Simulation summary

| compound | case | method | remark | Fermi level, counted upwards from the conduction band minimum, at which the ion takes two electrons and parts into a neutral O vacancy and a distant ion (charge +1) [eV] |
|---|---|---|---|---|
| one F atom replacing one O atom in a-InGaZnO$_4$ at a reduced density of 5.24 g/cm³ | averaged over sites | HSE | a learned potential made the glass; not checked against measurements | 0.43 |